HSE06 hybrid DFT predicts that CuCdAlS3 (Cm, #8) (-2% (001) biaxial strain) (remark: without LO-TO splitting) has a top optical phonon of 478 cm-1.
r²SCAN+rVV10 gives Mg5VO6 (C2/m, #12) a net moment of 0.2 μB/atom.
DFT (PBEsol) gives ordered Ba0.5Sr0.5MgSi0.5Ge0.5 (Imm2, #44) a volume of 27 Å³/atom.
DFT-LDA gives W3Zn2CdAl6 (Fmmm, #69) a density of states within about 0.4 eV of the Fermi level of 0.143 states/eV per atom.
Stillinger-Weber (force field) predicts that ordered Cd0.6Hg0.4S0.8Te0.2 (Imm2, #44) (remark: without LO-TO splitting) has a top optical phonon of 374 cm-1.
r2SCAN meta-GGA predicts that Sc2InN3 (P-3m1) (-2.4% biaxial strain in the (0001) plane) has a lattice constant a of 3.162 Å, a lattice constant c of 7.931 Å, a density of 5.967 g/cm³, a mean distance to the nearest neighbour of 2.238 Å, a shortest distance from Sc to its first shell of neighbours of 2.222 Å and a longest distance from Sc to its first shell of neighbours of 2.248 Å.
r2SCAN meta-GGA gives Sc4GeSe2Te (P2/m, #10) an energy of formation of -1.5 eV/atom.
MACE-MPA-0+D3(BJ) (machine-learned potential) predicts that NaBe4As3 (P4/mmm, #123) (remark: doubtful: the cell is unstable against strain in DFT) has an elastic constant C11 of 143.5 GPa, an elastic constant C12 of 12.17 GPa, an elastic constant C13 of 36.06 GPa, an elastic constant C33 of 101.8 GPa and an elastic constant C44 of -0.34 GPa.
GAM predicts that ordered KZnAs0.5Sb0.5 (P-6m2, #187) has a shear modulus (Hill average) of 14.98 GPa, a Young's modulus (Hill average) of 36.71 GPa, an elastic constant C11 of 64.75 GPa, an elastic constant C12 of 21.47 GPa, an elastic constant C13 of 5.41 GPa and an elastic constant C33 of 28.70 GPa.
DFT (PBEsol) gives ZnInGaSe3Te (P1, #1) a transverse speed of sound in a polycrystal of 1.915 km/s and an elastic Debye temperature of 211.8 K.
r2SCAN meta-GGA predicts that SrAuZnGa2 (I-4m2, #119) has a resistivity times mean free path, ρλ (along c) of 12.96 10⁻¹⁶ Ω m².
r2SCAN meta-GGA gives orthorhombic MgSiN2 (Pna21) (+1.5% biaxial strain in the (100) plane) a volume of 11 Å³/atom.
DFT (PBEsol) gives BeCd4S5 (I-4m2) (remark: without LO-TO splitting) a top optical phonon of 501 cm-1.
DFT (PBEsol) gives PtS (P42/mmc) an elastic constant C44 of 28.41 GPa, a Poisson's ratio (Hill average) of 0.395, a longitudinal speed of sound in a polycrystal of 4.345 km/s, a transverse speed of sound in a polycrystal of 1.812 km/s and an elastic Debye temperature of 231.5 K.
r2SCAN meta-GGA predicts that Ag2TlBiCl6 (R3, #146) (+1% (0001) biaxial strain) has a lattice constant a of 7.227 Å, a lattice constant c of 18.89 Å, a density of 4.907 g/cm³, a mean distance to the nearest neighbour of 2.730 Å, a shortest distance from Cl to its first shell of neighbours of 2.666 Å and a longest distance from Cl to its first shell of neighbours of 3.161 Å.
DFT (PBEsol) gives ordered PbSn2Te1.5Se1.5 (C2/m, #12) (remark: doubtful: it relaxed to a cell whose proportions differ from the given one's by over 8%) a shear modulus (Hill average) of 28.08 GPa, a Young's modulus (Hill average) of 70.70 GPa, a highest zone-centre vibration of the computed cell of 132.9 cm⁻¹, an energy of mixing from PbSn2Te3 and PbSn2Se3 in the Immm structure of 14.57 meV/atom, a Poisson's ratio (Hill average) of 0.259 and a longitudinal speed of sound in a polycrystal of 3.483 km/s.